At the r²SCAN+rVV10 with independent particles and HSE06's gap, at 450 nm level, sodium lutetium sulfide (NaLuS₂) in R3̄m, No. 166 (gap: HSE06, wavelength: 450, thickness: 500) shows a sub-direct-gap refractive index n(450 nm) of 2.41 and a birefringence at 450 nm (if below the direct band gap) of 0.163.